First-principles data

KTlBr2 (R-3m) | DFT (r2SCAN) | average volume per atom 36.8 Å³/atom
Al2CrNb3Si2 (No. 156) | DFT (PBEsol) | average volume per atom 16.5 Å³/atom